Calculated properties

When Mo5 Nb1 (P4/mmm) is calculated with r2SCAN, the density is 9.911 g/cm³, the mean distance to the nearest neighbour is 2.738 Å, the lattice constant a is 3.172 Å, the lattice constant c is 9.538 Å and the mean distance from the Nb site to its 8 nearest neighbours is 2.779 Å. When Ga1 La2 Rh1 (Amm2) is calculated with PBEsol, the lowest optical phonon at the zone centre (negative if imaginary) is 58.35 cm⁻¹, the electron-phonon coupling constant λ is 0.822 and the electrons' mean free path at 300 K is 2.063 nm. We ran PBEsol on Ag1 Pd2 Zn1 (Fm-3m) (P = 16 GPa) (remark: without LO-TO splitting) and found that its top optical phonon is 242 cm⁻¹. When I1 O6 Rh1 Sr1 (P312) is calculated with BLYP (remark: without LO-TO splitting), the top optical phonon is 602 cm⁻¹.